DFT results

When monoclinic TiSnSSe₃ (Pm) is calculated with DFT (r2SCAN), the density of states within about 0.2 eV of the Fermi level is 0.223 states/eV per atom.
We ran DFT (PBEsol) on tetragonal VMoN (P4/nmm) and found that its density of states within about 0.2 eV of the Fermi level is 0.538 states/eV per atom.
We ran WC on monoclinic TiNb₄ (C2/m) and found that its density of states within about 0.2 eV of the Fermi level is 1.498 states/eV per atom.
When the (101) surface of Ba4Mg3 (I4/mmm) (12.5 Å film) is calculated with DFT (r2SCAN), the density of states within about 0.2 eV of the Fermi level is 1.034 states/eV per atom.
When the (100) surface of Ti2IrSi2 (P4/mbm) (6.1 Å film) is calculated with DFT (r2SCAN), the density of states within about 0.2 eV of the Fermi level is 0.681 states/eV per atom.
When a (110) slab of tetragonal Co₂AlSi (P4/mmm) (11.4 Å thick layer) is calculated with DFT (PBEsol), the density of states within about 0.2 eV of the Fermi level is 0.599 states/eV per atom.
We ran vdW-DF-cx on the (010) surface of RuIrCo3 (Imm2) (3.5 Å film) and found that its density of states within about 0.2 eV of the Fermi level is 1.789 states/eV per atom, its spin polarisation near the Fermi level is -32.56 % and its largest spin moment on one atom is 1.474 μB.
We ran DFT (PBEsol) on a (100)-oriented film of Zn₂In₃ (thickness of about 11 Å, with substitution of the outermost In by Al) (remark: doubtful) and found that its density of states within about 0.2 eV of the Fermi level is 0.489 states/eV per atom.
We ran hybrid DFT (HSE06) on MnPd4 (I4/m) (remark: not the ground state) and found that its density of states within about 0.2 eV of the Fermi level is 0.390 states/eV per atom, its spin polarisation near the Fermi level is -55.68 % and its largest spin moment on one atom is 4.457 μB.
We ran hybrid DFT (HSE06) on the (11-20) surface of CoPd (P-6m2) (5.3 Å film) (remark: doubtful: the cells may be in different spin or electronic states, so their differences needn't come from the stated change) and found that its density of states within about 0.2 eV of the Fermi level is 0.207 states/eV per atom and its spin polarisation near the Fermi level is 37.11 %.
We ran DFT (r2SCAN) on hexagonal Co₅Ni (P-62m) and found that its density of states within about 0.2 eV of the Fermi level is 0.795 states/eV per atom, its spin polarisation near the Fermi level is -66.69 % and its largest spin moment on one atom is 1.868 μB.
When a (110) slab of tetragonal TiMnAl₂ (P4/mmm) (7.8 Å thick layer) is calculated with DFT (r2SCAN), the density of states within about 0.2 eV of the Fermi level is 0.636 states/eV per atom, the spin polarisation near the Fermi level is -16.79 % and the largest spin moment on one atom is 3.924 μB.
When a (10-10) slab of rhombohedral Pd₂NiAu (R-3m) (7.9 Å thick layer) is calculated with DFT (r2SCAN), the density of states within about 0.2 eV of the Fermi level is 0.598 states/eV per atom, the spin polarisation near the Fermi level is -48.84 % and the largest spin moment on one atom is 1.245 μB.
We ran DFT (PBEsol) on a (010)-oriented film of Pt₅In (thickness of about 12 Å, with substitution of the outermost Pt by Ni) and found that its density of states within about 0.2 eV of the Fermi level is 1.200 states/eV per atom, its spin polarisation near the Fermi level is -44.06 % and its largest spin moment on one atom is 0.586 μB.
When tetragonal CaScTaIr₂ (I-4m2) is calculated with MS-B86bl, the density of states within about 0.2 eV of the Fermi level is 0.692 states/eV per atom.
We ran hybrid DFT (HSE06) on the (11-20) surface of Co3Zn (R-3m) (3.8 Å film) and found that its density of states within about 0.2 eV of the Fermi level is 0.161 states/eV per atom, its spin polarisation near the Fermi level is 15.89 % and its largest spin moment on one atom is 2.141 μB.
When rhombohedral Sc₃Rh₄Cu (R-3m) is calculated with rev-vdW-DF2, the density of states within about 0.2 eV of the Fermi level is 0.406 states/eV per atom.
When Nb6PtGa (I4/mmm) is calculated with r2SCAN+SOC, the density of states within about 0.2 eV of the Fermi level is 0.841 states/eV per atom.
When a (001) slab of monoclinic FeIr₂ (C2/m) (12.1 Å thick layer) is calculated with hybrid DFT (HSE06) (remark: not the ground state), the density of states within about 0.2 eV of the Fermi level is 0.574 states/eV per atom, the spin polarisation near the Fermi level is -4.19 % and the largest spin moment on one atom is 3.669 μB.
When the (001) surface of LaAuZn2 (Cmcm) (10.1 Å film) is calculated with BEEF-vdW, the density of states within about 0.2 eV of the Fermi level is 0.795 states/eV per atom.
We ran DFT (PBEsol) on a (001) slab of monoclinic In₂Te (C2/m) (18.5 Å thick layer) and found that its density of states within about 0.2 eV of the Fermi level is 0.319 states/eV per atom.
We ran DFT (r2SCAN) on orthorhombic PdNi₃B₂ (Fmm2) and found that its density of states within about 0.2 eV of the Fermi level is 0.549 states/eV per atom.
When a (100) slab of tetragonal Sc₄FeRh₃ (I4/mmm) (4.5 Å thick layer) is calculated with hybrid DFT (HSE06), the density of states within about 0.2 eV of the Fermi level is 0.505 states/eV per atom, the spin polarisation near the Fermi level is -2.43 % and the largest spin moment on one atom is 2.977 μB.
We ran DFT (r2SCAN) on a (100) slab of tetragonal HfNbPd (P4/nmm) (5.1 Å thick layer) and found that its density of states within about 0.2 eV of the Fermi level is 1.007 states/eV per atom.
When a (110) slab of monoclinic Sr₃Cu₄Al₂ (C2/m) (16.0 Å thick layer) is calculated with optB88-vdW, the density of states within about 0.2 eV of the Fermi level is 0.639 states/eV per atom.
We ran DFT (PBEsol) on a (010) slab of monoclinic CoCrP₂ (P2₁/m) (9.2 Å thick layer) and found that its density of states within about 0.2 eV of the Fermi level is 0.807 states/eV per atom, its spin polarisation near the Fermi level is 2.61 % and its largest spin moment on one atom is 1.323 μB.
We ran HSE03 on a (110) slab of tetragonal Mg₃IrAu₂ (P4/mmm) (11.0 Å thick layer) and found that its density of states within about 0.2 eV of the Fermi level is 0.351 states/eV per atom.
We ran BEEF-vdW on the (110) surface of Ti2TaZn (P4/mmm) (4.5 Å film) and found that its density of states within about 0.2 eV of the Fermi level is 1.327 states/eV per atom.
When a (100) slab of orthorhombic CaCuAl (Pnma) (3.5 Å thick layer) is calculated with DFT (r2SCAN) (remark: doubtful), the density of states within about 0.2 eV of the Fermi level is 0.547 states/eV per atom.
We ran r2SCAN+rVV10 on the (10-10) surface of Ni6Cu3Sn2Sb (P-3m1) (3.6 Å film) and found that its density of states within about 0.2 eV of the Fermi level is 0.622 states/eV per atom.
We ran r2SCAN+SOC on a (010) slab of orthorhombic WPt₅ (Cmmm) (5.9 Å thick layer) and found that its density of states within about 0.2 eV of the Fermi level is 1.162 states/eV per atom.
We ran DFT (r2SCAN) on a (001) slab of orthorhombic NbCo (Pnma) (5.0 Å thick layer) and found that its density of states within about 0.2 eV of the Fermi level is 0.730 states/eV per atom.